Calculated properties

Al$_{3}$In$_{2}$P$_{5}$ in R3m was studied in HSE06, where its calculated minimum direct band gap equals 2.469 eV.